Calculated properties

With hybrid DFT (HSE06), we obtain for substitutional Gd on the Al site in Al₈As₇Sb [F4̄3m, cubic] (ordered alloy, 16e Wyckoff site, 4-fold As coordination, average bond length 2.48 Å) a nearest-neighbour Gd–As distance, charge state 0 of 2.76 Å and a Gd off-site displacement, q = 0 of 0.09 Å.